First-principles data

[PBEsol] Cs2Mg3Zr2S8 [P-1] (remark: doubtful): electron effective mass m* = 2.51 m0